DFT results

S_O near the interface of monolayer MoS2 capped with amorphous HfO2, 1.4 Å into the amorphous HfO2 from interface 2, at a site bonded to 3 Hf, Fermi level at the VBM of monolayer MoS2, against orthorhombic S8 and O2 molecules; HSE06+D3(BJ) (remark: one site in one model; includes a wider rearrangement of the stack; not converged with the cell's size; an unsure charge correction; not checked against measurements); formation energy (charge +6): -3.23 eV; formation energy (charge +5): -2.79 eV
atomic S adsorbate on the Ru(10-10) slab, most favorable site, 1.4 S atoms nm⁻²; r2SCAN+rVV10 on rescaled rev-vdW-DF2 geometries (remark: the same calculation in rev-vdW-DF2 missed its lab check on pure metals); adsorption energy (S taken from gaseous H2S minus H2, negative if exothermic): -2.89 eV